[rVV10] MgSc2Te4 (R-3m) (remark: without LO-TO splitting): ω_max(Γ) = 252 cm^-1